Calculations on the reaction O-WF5* + glycol → O-WF4(OCH2CH2OH)* + HF (co-reactant's ligand exchange; following O-H* + WF6 → O-WF5* + HF; the grafted W is bonded to one O of the surface) on (101)-oriented alpha-cristobalite SiO₂ with a silanol number of 4.9 OH/nm2 (all single silanols) (1.63 nm² cell) with transition-state theory on r2SCAN+rVV10 (remark: this method missed its lab check on barriers) yield a log10 of the rate constant (s⁻¹) for reaction from the adsorbed state at 400 °C of 5.9.